hafnium zirconium niobium nitride Hf3ZrNb2N6 [P3m1], O_N (site 2 of 6), 1 in 18
functional: DFT (PBE)
substitution energy E_sub: -1.20 eV

ZrSnS2Se2 [P2/m], As_Se, 1 in 8
functional: PBE+D3(BJ)
substitution energy E_sub: 1.49 eV

ordered Ge0.25Si0.75O2 [P2/m], Bi_Si (site 2 of 2), 1 in 12
functional: DFT (PBE)
remark: doubtful
substitution energy E_sub: 8.39 eV

ordered Ge0.5Si2.5N4 [I-4], Ce_Si (site 2 of 2), 1 in 10
functional: DFT (PBE)
substitution energy E_sub: 0.33 eV

Si6CGe5 [Pmm2], Sb_Si (site 2 of 4), 1 in 12
functional: rSCAN
remark: doubtful: it includes the strain energy of another functional's geometry
substitution energy E_sub: 0.14 eV

potassium nickel selenide KNi2Se2 [I4/mmm], Mn_Ni, 1 in 10
functional: DFT (PBEsol)
substitution energy E_sub: -0.37 eV

magnesium zinc oxide MgZn2O3 [P3m1], In_Zn (site 4 of 4), 1 in 12
functional: PET-OMat-S (machine-learned potential)
substitution energy E_sub: 1.07 eV

ordered Hf0.75Zr0.25N [Pm-3m], Sn_Zr, 1 in 4
functional: DFT-LDA
remark: doubtful: it includes the strain energy of another functional's geometry
substitution energy E_sub: 6.52 eV

HfSeTe [P3m1], P_Se, 1 in 9
functional: PBE+D3(BJ)
substitution energy E_sub: 1.23 eV

InAl2As3 [P3m1], Pb substituting for Al (site 1 of 2), under -1% of biaxial strain in the (0001) plane ({111} on the underlying cubic axes), 1 in 8
functional: AM05
remark: doubtful: it includes the strain energy of another functional's geometry
substitution energy E_sub: 1.83 eV

bismuth vanadium sulfide BiVS4 [P-6m2], Cd_Bi, 1 in 4
functional: PBE+D3(BJ)
substitution energy E_sub: 0.15 eV

titanium antimonide Ti3Sb [Pm-3n], Pb_Sb, 1 in 8
functional: DFT (PBEsol)
substitution energy E_sub: 1.21 eV

indium gallium aluminum antimonide InGaAlSb3 [Pmm2], Si_Sb (site 4 of 6), 1 in 12
functional: DFT (PBEsol)
substitution energy E_sub: 1.01 eV

Zr4C3N [R-3m], S_N, 1 in 4
functional: SevenNet-l3i5 (machine-learned potential)
substitution energy E_sub: 1.17 eV

tantalum niobium oxide TaNbO5 [Pm], W_Nb, 1 in 4
functional: TPSS
remark: doubtful: it includes the strain energy of another functional's geometry
substitution energy E_sub: 1.75 eV

vanadium tantalum carbide VTaC2 [R-3m], W_Ta, 1 in 7
functional: PET-MAD-S 1.6 (machine-learned potential)
substitution energy E_sub: 1.77 eV